- Ag2ZnSnS2Se2 (Fmm2): r²SCAN D_calc 5.256 g/cm3, nearest-neighbor distance averaged over all atoms 2.442 Å, lattice constant a 7.841 Å, lattice parameter b 8.091 Å, lattice parameter c 12.39 Å, ⟨d_NN⟩ (Sn site, 4-fold coordination) 2.498 Å
- Mg4ZnCdS6 (C2/m): GGA-PBEsol D_calc 3.684 g/cm3, nearest-neighbor distance averaged over all atoms 2.578 Å, lattice constant a 19.05 Å, lattice parameter b 3.678 Å, lattice parameter c 6.378 Å, β (conventional cell) 109.5 deg
- Sr2Zn3CdO6 (C2, No. 5): HSE D_calc 6.147 g/cm3, nearest-neighbor distance averaged over all atoms 2.113 Å, lattice constant a 5.485 Å, lattice parameter b 10.74 Å, lattice parameter c 5.503 Å, β (conventional cell) 104.9 deg
- BeZnSe2 (Pmc21, No. 26): r²SCAN D_calc 4.859 g/cm3, nearest-neighbor distance averaged over all atoms 2.292 Å, lattice constant a 3.803 Å, lattice parameter b 6.639 Å, lattice parameter c 6.290 Å, average distance from Se to its 4 nearest neighbors 2.348 Å